First-principles data

With r²SCAN, we obtain for a Se–S defect pair (Se_Si–S_Si) in silicon-I (charge 0, C3v symmetry) an average distance between the defect S and its 3 neighbouring Si atoms in a supercell of 64 lattice sites sampled at a single k-point of 2.298 Å and a net spin magnetic moment of 0 μB.